We ran EAM (force field) on the (110) surface of Pt2Au [I4/mmm] (4.0 Å film) and found that its surface energy per unit area is 1.06 J/m2.

We ran HSE06 on the (10-10) surface of Pd6Ge2As [P-62m] (5.9 Å film) and found that its N(E) within ~0.2 eV of EF is 0.328 states/eV per atom.

We ran r2SCAN+SOC on Zr2TaAu2 [I4/mmm] and found that its calculated Eg is 0.00 eV.

We ran PBEsol on a (11-20) film of Ga4N3P (about 8 Å thick (on the ordered crystal's own axes), with Sb for the outermost P) and found that its calculated Eg is 0.47 eV.

We ran r2SCAN+SOC on the neutral Ge_Si defect (site 2 of 2) in ordered Sn0.2Ge0.6Si0.2 [Cm] (simulation box of 30 atoms) and found that its N(E) within ~0.4 eV of EF is 0.040 states/eV per atom.

We ran r²SCAN on the neutral V_Pd defect (11-fold site) in Pd8As2P [P-1] (simulation box of 33 atoms) and found that its displacement d_max of the most displaced host atom is 0.523 Å.

We ran PBEsol on Ta2Pt9In [P4/mmm] and found that its N(E) within ~0.4 eV of EF is 0.643 states/eV per atom.

When NbMoN2 [P-31m] is calculated with PBEsol, the isotropic aggregate VS is 4.664 km s⁻¹ and the Debye temperature from elastic constants is 712.8 K.

When Sr2Sn2Bi [Cmmm] is calculated with PBEsol, the N(E) within ~0.2 eV of EF is 0.366 states/eV per atom.

We ran r²SCAN on the (110) surface of MgAgP [F-43m] (6.4 Å film) and found that its ionization potential is 4.30 eV.

We ran rMS-RPBEl on TaMo3CN3 [P3m1] and found that its N(E) within ~0.4 eV of EF is 0.327 states/eV per atom.

We ran BEEF-vdW on the Hg_Al defect in gamma-TiAl (1 out of 16) and found that its N(E) within ~0.4 eV of EF is 0.909 states/eV per atom.